{"formula": "Cu3AgHf2P4", "sg": "No. 8", "xc": "AM05", "DOS near EF (about ±0.4 eV) [states/eV per atom]": 0.158}
{"formula": "Fe3GaAl2", "sg": "No. 123", "xc": "DFT-HSE06", "remark": "doubtful: the average over energy may be far from the value at the Fermi level itself, and can even change the other way", "electron spin polarization in an energy window around EF [%]": -34.97}